compound, space group, case, method, remark, quadrupole coupling eQVzz/h of ²⁷Al [MHz], net spin on the atom (in its Voronoi cell) [electrons]
wurtzite AlN, P63mc, "O on N's site next to Y on Al's site, charge 0, spin 1/2, about C1 symmetry, nucleus: Al with 4 N at 1.87 to 1.90 Å, 3.09 Å from the atom with the most spin", DD-PBE0 on HSE06 geometries, this charge is never the stable one, 1.99, 0.011
alpha-aluminum(III) oxide, -, "N_O–Ca_Al complex, charge -1, spin 1/2, about C1 symmetry, nucleus: Al with 5 O at 1.87 to 1.99 Å and 1 N at 1.90 Å, 1.9 Å from the atom with the most spin", r²SCAN on HSE06 geometries, -, -5.02, -0.001